- tetragonal Ir2KAs2 (I4/mmm): r²SCAN net magnetization 0.00 μB per atom
- tetragonal ordered Be2PdSe1.5S1.5 (P-4m2), temperature: 300: Boltzmann equation in PET-MAD, on a structure that the potential relaxed and DFT didn't coherence fraction κ_C/κ_L at room temperature (MLIP, BTE) 1 %, relative contribution of four-phonon processes to the scattering of heat-carrying modes at room temperature, from the Boltzmann transport equation with a machine-learned potential 7 %, phonon mean free path at which the normalized cumulative κ_L reaches 0.5 (BTE with an MLFF, T = 300 K) 37.3 nm
- tetragonal AlSr2SbO6 (I4/mmm): an optimally tuned hybrid (PBE-based) tuned short-range exact-exchange mixing parameter 31.6 %, Wannier spread Ω of the orbital used for tuning 1.15 Å²
- orthorhombic VK2F7 (Imm2): r2SCAN+rVV10 calculated minimum direct band gap 2.00 eV
- Si3Cl4F4 (P1): G₀W₀@r2SCAN calculated E_g,dir − E_g (G0W0, no excitonic effects) 0.04 eV
- monoclinic Sn2Rb2O3 (C2/c): r2SCAN+rVV10 electron DOS mass 0.47 m₀, lightest principal electron mass 0.18 m₀, effective electron mass m_n* in the direction of largest mass 1.35 m₀, energy of the next band above the CBM at the same k-point, relative to the CBM 0.45 eV, hole density-of-states effective mass 0.27 m₀, hole effective mass in the lightest direction 0.22 m₀
- monoclinic Cd2MgTeO6 (P21/c): r²SCAN crystal density 6.83 g/cm^3, energy relative to competing phases -4 meV atom⁻¹, E_coh per atom 3.98 eV/atom
- Cs6PdAu4H18 (I4/mmm): r2SCAN+rVV10 net magnetization 0.00 μB per atom